Within HSE, an Au substitutional on Cd (AuCd) (site 3 of 5) in Cd₅MgS₄Te₂ [#8] (1/15 substitution) is found to have a theoretical largest eigenvalue gap in the neighborhood of the Fermi level of 1.115 eV and a theoretical energy gap between occupied and unoccupied states of 0.000 eV.
A neutral H interstitial in K2SiAs2 [Ibam] (30-atom cell) was studied in r2SCAN+D3(BJ), where its theoretical largest eigenvalue gap in the neighborhood of the Fermi level equals 1.234 eV and its theoretical energy gap between occupied and unoccupied states equals 0.000 eV.
Within rSCAN, AlAs₃In₂ [#8] is found to have a theoretical largest eigenvalue gap in the neighborhood of the Fermi level of 0.767 eV and a theoretical energy gap between occupied and unoccupied states of 0.767 eV.
Within r2SCAN+rVV10, N substituting for O in Ba2ScAsO6 [Fm-3m] (1 in 24) is found to have a theoretical largest eigenvalue gap in the neighborhood of the Fermi level of 2.422 eV and a theoretical energy gap between occupied and unoccupied states of 0.000 eV.
As₅ITe₇ [#1] was studied in DFT-LDA, where its theoretical largest eigenvalue gap in the neighborhood of the Fermi level equals 0.249 eV and its theoretical energy gap between occupied and unoccupied states equals 0.249 eV.
A neutral Ag vacancy defect (VAg) in AgO₄PtSc [#74] (28 atoms per supercell) was studied in HSE, where its theoretical largest eigenvalue gap in the neighborhood of the Fermi level equals 2.426 eV and its theoretical energy gap between occupied and unoccupied states equals 0.000 eV.
C substituting for N (next to 1 Si) in HfGe4SiN8 [R3m] (1 in 32) was studied in r2SCAN+D3(BJ)-ATM, where its theoretical largest eigenvalue gap in the neighborhood of the Fermi level equals 0.974 eV and its theoretical energy gap between occupied and unoccupied states equals 0.974 eV.
Within HSE, a vanadium substitutional on Ge in kesterite-type Cu₂GeTe₄Zn (1/4 substitution) (remark: doubtful: the moment doesn't fit the electron count, so bands are partly filled on this k-mesh) is found to have a theoretical largest eigenvalue gap in the neighborhood of the Fermi level of 0.601 eV, a theoretical energy gap between occupied and unoccupied states of 0.000 eV, a total spin moment per cell of 1.748 μB and a largest local magnetic moment (spin contribution) of 2.099 μB.
Within HSE, a Pb substitutional on Ge (PbGe) in Ag₂GeMgS₄ [#82] (1/5 substitution) is found to have a theoretical largest eigenvalue gap in the neighborhood of the Fermi level of 1.721 eV and a theoretical energy gap between occupied and unoccupied states of 1.721 eV.
Within GGA-PBEsol, In substituting for Al in BeGaAlSe4 [I-4] (1 in 8) is found to have a theoretical largest eigenvalue gap in the neighborhood of the Fermi level of 1.607 eV and a theoretical energy gap between occupied and unoccupied states of 1.607 eV.
rubidium tellurate (Rb₂TeO₄) [#139] was studied in HSE, where its theoretical largest eigenvalue gap in the neighborhood of the Fermi level equals 2.973 eV and its theoretical energy gap between occupied and unoccupied states equals 2.973 eV.
F₆RaSr₂ [#139] was studied in HSE, where its theoretical largest eigenvalue gap in the neighborhood of the Fermi level equals 7.981 eV and its theoretical energy gap between occupied and unoccupied states equals 7.981 eV.